First-principles data

r2SCAN+rVV10 run on Rb₃Tm₂ScTe₆ (No. 12) finished: electron effective mass m_n* (density of states) = 1.6 m₀, N_c at 300 K = 5.1e+19 cm⁻³, energy separation between the two lowest conduction bands = 0.17 eV, hole eff. mass = 0.49 m₀, hole DOS mass m_dh = 1.0 m₀, N_v at 300 K = 2.5e+19 cm⁻³
DFT (r2SCAN) run on Ba2AlTeO6 (R-3m) finished: electron effective mass m_n* (density of states) = 1.8 m₀, N_c at 300 K = 6.1e+19 cm⁻³, energy separation between the two lowest conduction bands = 0.26 eV, hole eff. mass = 2.3 m₀, hole DOS mass m_dh = 5.8 m₀, N_v at 300 K = 3.5e+20 cm⁻³
DFT (r2SCAN) run on LiNpSeS (No. 160) finished: electron effective mass m_n* (density of states) = 0.50 m₀, N_c at 300 K = 8.9e+18 cm⁻³, energy offset of the next same-spin conduction band = 0.67 eV, separation between the spin-up and spin-down conduction band minima = 0.61 eV, hole eff. mass = 0.89 m₀, hole DOS mass m_dh = 1.9 m₀
DFT (r2SCAN) run on KGaMo₂O₈ (No. 15) finished: electron effective mass m_n* (density of states) = 7.8 m₀, N_c at 300 K = 5.4e+20 cm⁻³, energy separation between the two lowest conduction bands = 0.00 eV, hole eff. mass = 12 m₀, hole DOS mass m_dh = 11 m₀, N_v at 300 K = 9.6e+20 cm⁻³
r2SCAN+rVV10 run on C11H11NO6 (P-1) finished: electron effective mass m_n* (density of states) = 9.6 m₀, N_c at 300 K = 7.5e+20 cm⁻³, energy separation between the two lowest conduction bands = 0.01 eV, hole eff. mass = 4.3 m₀, hole DOS mass m_dh = 6.6 m₀, N_v at 300 K = 4.2e+20 cm⁻³
DFT (r2SCAN) run on Rb₄AcNp₃O₁₂ (No. 229) finished: electron effective mass m_n* (density of states) = 7.5 m₀, N_c at 300 K = 5.1e+20 cm⁻³, energy offset of the next same-spin conduction band = 0.00 eV, hole DOS mass m_dh = 14 m₀, N_v at 300 K = 1.3e+21 cm⁻³, E(VB) − E(VB−1) in the spin channel of the valence-band maximum = 0.39 eV
DFT (r2SCAN) run on SrBiO₂Br (No. 63) finished: electron effective mass m_n* (density of states) = 1.1 m₀, N_c at 300 K = 2.7e+19 cm⁻³, energy separation between the two lowest conduction bands = 0.54 eV, hole eff. mass = 2.5 m₀, hole DOS mass m_dh = 5.9 m₀, N_v at 300 K = 3.6e+20 cm⁻³
DFT (r2SCAN) run on NaScAs₂O₇ (No. 5) finished: electron effective mass m_n* (density of states) = 0.57 m₀, N_c at 300 K = 1.1e+19 cm⁻³, energy separation between the two lowest conduction bands = 1.09 eV, hole eff. mass = 4.3 m₀, hole DOS mass m_dh = 6.3 m₀, N_v at 300 K = 4e+20 cm⁻³
r2SCAN+U run on La₂MnCrO₆ (No. 2) finished: electron effective mass m_n* (density of states) = 2.1 m₀, N_c at 300 K = 7.5e+19 cm⁻³, energy offset of the next same-spin conduction band = 0.25 eV, hole eff. mass = 1.6 m₀, hole DOS mass m_dh = 2.6 m₀, N_v at 300 K = 1e+20 cm⁻³
r2SCAN+rVV10 run on C₉H₂₇Si₃Sn (No. 155) finished: electron effective mass m_n* (density of states) = 1.1 m₀, N_c at 300 K = 2.8e+19 cm⁻³, energy separation between the two lowest conduction bands = 0.35 eV, hole eff. mass = 4.0 m₀, hole DOS mass m_dh = 5.6 m₀, N_v at 300 K = 3.3e+20 cm⁻³
DFT (r2SCAN) run on SrCd₂F₆ (No. 162) finished: electron effective mass m_n* (density of states) = 0.56 m₀, N_c at 300 K = 1.1e+19 cm⁻³, energy separation between the two lowest conduction bands = 4.39 eV, hole eff. mass = 5.4 m₀, hole DOS mass m_dh = 7.8 m₀, N_v at 300 K = 5.4e+20 cm⁻³
DFT (r2SCAN) run on LiWSbO₆ (No. 60) finished: electron effective mass m_n* (density of states) = 0.87 m₀, N_c at 300 K = 2e+19 cm⁻³, energy separation between the two lowest conduction bands = 0.00 eV, hole eff. mass = 6.4 m₀, hole DOS mass m_dh = 7.1 m₀, N_v at 300 K = 4.7e+20 cm⁻³
r2SCAN+rVV10 run on CaSc₂Se₄ (No. 10) finished: electron effective mass m_n* (density of states) = 0.79 m₀, N_c at 300 K = 1.7e+19 cm⁻³, energy separation between the two lowest conduction bands = 0.95 eV, hole eff. mass = 0.51 m₀, hole DOS mass m_dh = 0.62 m₀, N_v at 300 K = 1.2e+19 cm⁻³
DFT (r2SCAN) run on Ca(OH)F (No. 31) finished: electron effective mass m_n* (density of states) = 0.54 m₀, N_c at 300 K = 9.9e+18 cm⁻³, energy separation between the two lowest conduction bands = 1.67 eV, hole eff. mass = 5.5 m₀, hole DOS mass m_dh = 7.6 m₀, N_v at 300 K = 5.2e+20 cm⁻³
r2SCAN+rVV10 run on Cs2Li2CdCl6 (C2/m) finished: electron effective mass m_n* (density of states) = 0.53 m₀, N_c at 300 K = 9.7e+18 cm⁻³, energy separation between the two lowest conduction bands = 1.61 eV, hole eff. mass = 1.9 m₀, hole DOS mass m_dh = 5.1 m₀, N_v at 300 K = 2.9e+20 cm⁻³
r2SCAN+rVV10 run on C₄S₃Cl₄ (No. 2) finished: electron effective mass m_n* (density of states) = 7.1 m₀, N_c at 300 K = 4.7e+20 cm⁻³, energy separation between the two lowest conduction bands = 0.00 eV, hole eff. mass = 5.9 m₀, hole DOS mass m_dh = 5.5 m₀, N_v at 300 K = 3.2e+20 cm⁻³
DFT (r2SCAN) run on BaZrWO₆ (No. 163) finished: electron effective mass m_n* (density of states) = 3.2 m₀, N_c at 300 K = 1.4e+20 cm⁻³, energy separation between the two lowest conduction bands = 0.04 eV, hole eff. mass = 1.4 m₀, hole DOS mass m_dh = 1.3 m₀, N_v at 300 K = 3.7e+19 cm⁻³
r2SCAN+rVV10 run on C₂H₁₂Cl₂N₈O₁₀Sr (No. 2) finished: electron effective mass m_n* (density of states) = 0.76 m₀, N_c at 300 K = 1.7e+19 cm⁻³, energy separation between the two lowest conduction bands = 0.55 eV, hole DOS mass m_dh = 21 m₀, N_v at 300 K = 2.4e+21 cm⁻³, VB1–VB2 splitting = 0.00 eV
r2SCAN+rVV10 run on Rb4P2S6 (P21/c) finished: electron effective mass m_n* (density of states) = 3.1 m₀, N_c at 300 K = 1.4e+20 cm⁻³, energy separation between the two lowest conduction bands = 0.08 eV, hole eff. mass = 7.2 m₀, hole DOS mass m_dh = 7.0 m₀, N_v at 300 K = 4.7e+20 cm⁻³
DFT (r2SCAN) run on RhPSe (No. 29) finished: electron effective mass m_n* (density of states) = 1.1 m₀, N_c at 300 K = 3e+19 cm⁻³, energy separation between the two lowest conduction bands = 0.06 eV, hole eff. mass = 0.55 m₀, hole DOS mass m_dh = 1.8 m₀, N_v at 300 K = 6.2e+19 cm⁻³
r2SCAN+rVV10 run on Ba₂IBrF₂ (No. 99) finished: electron effective mass m_n* (density of states) = 0.53 m₀, N_c at 300 K = 9.7e+18 cm⁻³, energy separation between the two lowest conduction bands = 0.75 eV, hole eff. mass = 2.2 m₀, hole DOS mass m_dh = 4.0 m₀, N_v at 300 K = 2e+20 cm⁻³
r2SCAN+rVV10 run on C₁₄H₁₈N₄O₃ (No. 2) finished: electron effective mass m_n* (density of states) = 6.4 m₀, N_c at 300 K = 4.1e+20 cm⁻³, energy separation between the two lowest conduction bands = 0.32 eV, hole eff. mass = 11 m₀, hole DOS mass m_dh = 9.4 m₀, N_v at 300 K = 7.2e+20 cm⁻³
DFT (r2SCAN) run on Rb₂GdYO₄ (No. 164) finished: electron effective mass m_n* (density of states) = 1.5 m₀, N_c at 300 K = 4.7e+19 cm⁻³, energy offset of the next same-spin conduction band = 0.06 eV, hole eff. mass = 4.2 m₀, hole DOS mass m_dh = 7.1 m₀, N_v at 300 K = 4.8e+20 cm⁻³
DFT (r2SCAN) run on Y₂SiO₄(CO₃) (No. 2) finished: electron effective mass m_n* (density of states) = 8.4 m₀, N_c at 300 K = 6.1e+20 cm⁻³, energy separation between the two lowest conduction bands = 0.07 eV, hole eff. mass = 6.4 m₀, hole DOS mass m_dh = 9.0 m₀, N_v at 300 K = 6.7e+20 cm⁻³